First-principles data

aqueous [Cr(CH3N5)2(OH)2(H2O)2]⁺, octahedral, quartet, ligand bound by 2 ring N, protonated at ring N ×2; ligand, in any protonation state: 5-aminotetrazolate
functional: ωB97M-V/SMD//B3LYP-D4 with no outer waters
lowest Wiberg bond order from Cr to the ligand's ring N: 0.30
highest Wiberg bond order from Cr to the ligand's ring N: 0.39
Cr–OH Wiberg bond index (min): 0.57
highest WBI among the Cr–OH bonds: 0.61
smallest Cr–O(water) Wiberg bond index (WBI): 0.25
highest Wiberg bond index (WBI) between Cr and a coordinated water molecule: 0.26